DFT results

orthorhombic MgGa2GeN4 (Pmn21) was studied in G0W0@r²SCAN, where its calculated G0W0 band gap used for the scissor correction of the spectrum equals 4.00 eV and its calculated G₀W₀ quasiparticle band gap equals 4.00 eV. Within G0W0@r²SCAN, MgCd4Te5 (I-4) is found to have a calculated G0W0 band gap used for the scissor correction of the spectrum of 2.24 eV and a calculated G₀W₀ quasiparticle band gap of 2.24 eV.